First-principles data

compound & system & functional & remark & log10 of the fraction of formula units in monomeric form at equilibrium at 100 °C & log10 of the fraction of formula units in monomeric form at equilibrium at 200 °C & log10 of the fraction of formula units in monomeric form at equilibrium at 300 °C & log10 of the fraction of formula units in monomeric form at equilibrium at 400 °C \\
\hline
gaseous NbI5 & 10 Pa partial pressure, N2 buffer gas at 100 Pa & ωB97M(2)//PBE0-D3(BJ) & not checked against measurements & 0.0 & 0.0 & 0.0 & 0.0 \\
gaseous Al(CH3)3 & 10 Pa partial pressure, N2 buffer gas at 100 Pa & ωB97M-V//PBE0-D3(BJ) & not checked against measurements & 0.0 & 0.0 & 0.0 & 0.0 \\
gaseous WBr5 & 10 Pa in 100 Pa of N2 & PBE0-D3(BJ) & not checked against measurements; spin-orbit coupling is treated only roughly; a ground state's spin is unsure & 0.0 & 0.0 & 0.0 & 0.0 \\
gaseous Ru(CO)4 & 10 Pa partial pressure, N2 buffer gas at 100 Pa & ωB97M-V//PBE0-D3(BJ) & not checked against measurements & -7.7 & -4.0 & -1.6 & 0.0 \\